Computed values

[HISS] H interstitial in amorphous InGaZnO4, Fermi level at the conduction band minimum (CBM), statistics over 64 possible electron trap sites (remark: a learned potential made the glass): fraction of sites with stable charge state +1 = 95 %, fraction of sites with stable charge state -1 = 5 %